Computed values

compound & symmetry & theory & mean atomic volume [Å³ per atom] \\
\hline
rhodium silver telluride (RhAgTe$_{4}$) & P2/m & DFT-r2SCAN & 27.1 \\